Computed values

Compound, Symmetry, Case, Theory, Remark, Result
Ag2InScO4, P-3m1, -, GGA-PBEsol, -, volume 14.0 Å³ per atom
tetragonal Ga3P2As, I-4m2, -, PBEsol on HSE06 bands + SOC, -, hole mobility at 300 K (mean over directions) 341.2 cm²/(V s); hole mobility at 300 K (in the basal plane) 358.7 cm²/(V s); hole mobility at 300 K (along c) 306.3 cm²/(V s)
monoclinic WRuN, C2/m, -, LDA, doubtful: it includes the strain energy of another functional's geometry, formation energy -0.30 eV per atom
orthorhombic TiSiO4, Cmmm, -, rMS-RPBEl, -, hole mass (harmonic mean over directions) 1.836 m_e
BaSrAg2Ga6, Amm2, -, MACE-MPA-0 (machine-learned potential), -, transverse speed of sound in a polycrystal 1.870 km/s; elastic Debye temperature 218.6 K
tetragonal Nb2Mo3, I4/mmm, -, r²SCAN, -, "density of states within about 0.2 eV of the Fermi level 0.526 states/eV per atom; Drude plasma energy (mean over directions) 7.159 eV; Drude plasma energy (in the basal plane) 7.419 eV; Drude plasma energy (along c) 6.608 eV; resistivity times mean free path, ρλ (mean over directions) 8.136 10⁻¹⁶ Ω m²; resistivity times mean free path, ρλ (in the basal plane) 7.597 10⁻¹⁶ Ω m²"
orthorhombic TaTi3C4, Cmmm, -, r²SCAN, -, electron-phonon coupling constant λ 0.380; electrons' mean free path at 300 K 9.666 nm
rhombohedral ordered Mg0.5Zn0.5O, R3m, under uniaxial strain of -4.5% in the [11-20] direction, rigid-ion Morse (force field), -, volume 11.7 Å³ per atom
monoclinic Ba2LaTaO6, C2/m, -, r2SCAN+D3(BJ)+SOC, -, volume 16.0 Å³ per atom
tetragonal ScCuO2, P-42_1m, -, MACE-MPA-0 (machine-learned potential), without LO-TO splitting, highest zone-center phonon 507 cm⁻¹
L10 VPt, -, -1% biaxial strain parallel to (001), r²SCAN, -, strain normal to the (001) plane 0.695 %
chalcopyrite CdSnAs2, -, -, GGA-PBEsol, -, volume 28.0 Å³ per atom
tetragonal LiMgLaPd2, I-4m2, under uniaxial strain of +1.6% in the [100] direction, r2SCAN+SOC, -, volume 20.5 Å³ per atom
monoclinic BaHfAs2O8, C2/m, -, r²SCAN, -, volume 15.9 Å³ per atom
rhombohedral Rb2InBiI6, R-3, at the lattice parameters of Cs2InBiI6, optB88-vdW, -, computed band gap 1.19 eV
trigonal Cs2KBr3, P-3m1, -, LDA, -, hole mass (harmonic mean over directions) 1.229 m_e
RhAu2Zn4, I4/mmm, -, AM05, doubtful: it includes the strain energy of another functional's geometry, formation energy -0.22 eV per atom
tetragonal HfCuAl, P4/nmm, -, AM05, -, formation energy -0.25 eV per atom
orthorhombic V6Mo3MnCr2, Cmmm, under uniaxial strain of -1.2% in the [010] direction, GGA-PBEsol, -, lowest optical phonon at the zone centre (negative if imaginary) 157.1 cm⁻¹
TiAgB, Cmcm, -, PET-OMAD-S (machine-learned potential), without LO-TO splitting, highest zone-center phonon 838 cm⁻¹
tetragonal Ba4PBiO, I4mm, -, r2SCAN0, -, computed smallest direct gap 2.029 eV
triclinic BaBiO3, P-1, -, GGA-PBEsol, -, formation energy -1.90 eV per atom
L12 Mn3Ge, Pm-3m, -2% biaxial strain in the (001) plane, PBEsol+DMFT, -, largest lasting moment of a d shell in the paramagnet 2.736 μB; largest instantaneous moment of a d shell 3.131 μB
BaFe2C2, I4/mmm, -1.5% biaxial strain in the (001) plane, SOGGA, -, "density of states within about 0.2 eV of the Fermi level 0.795 states/eV per atom; energy relative to the unstrained cell 7.158 meV/atom; mean in-plane stress, positive in tension -5.139 GPa"
monoclinic Nb2WVC4, Cm, -, PET-OMat-S (machine-learned potential), -, lowest optical phonon at the zone centre (negative if imaginary) 146.2 cm⁻¹
trigonal Mg3P2, P-3m1, -, r²SCAN, -, hole mass (harmonic mean over directions) 0.357 m_e; shear modulus (Hill average) 30.44 GPa; Young's modulus (Hill average) 79.25 GPa; elastic constant C11 126.2 GPa; elastic constant C12 57.68 GPa
orthorhombic BaMg2O3, Immm, -1.5% biaxial strain parallel to (010), rigid-ion Morse (force field), -, "energy relative to the unstrained cell 3.648 meV/atom; mean in-plane stress, positive in tension -3.021 GPa"
tetragonal BaInAlTe4, P4/nbm, -, r²SCAN, -, static dielectric constant 10.1
PtCdAgZn, P4mm, on the lattice of PtAuAgZn, r²SCAN, -, "density of states within about 0.2 eV of the Fermi level 0.285 states/eV per atom; Drude plasma energy (mean over directions) 7.115 eV; Drude plasma energy (in the basal plane) 6.928 eV; Drude plasma energy (along c) 7.474 eV; resistivity times mean free path, ρλ (mean over directions) 10.71 10⁻¹⁶ Ω m²; resistivity times mean free path, ρλ (in the basal plane) 10.85 10⁻¹⁶ Ω m²"
orthorhombic Y2AuAg, Amm2, -, r²SCAN, -, volume 24.2 Å³ per atom
monoclinic In2AlSbAs2, Cm, -, PET-OMAD-S (machine-learned potential), -, bulk modulus 53 GPa
wurtzite ZnSe, P63mc, +5.4% shear strain between [11-20] and [1-100], r²SCAN, -, energy relative to the unstrained cell 6.113 meV/atom; shear stress 1.534 GPa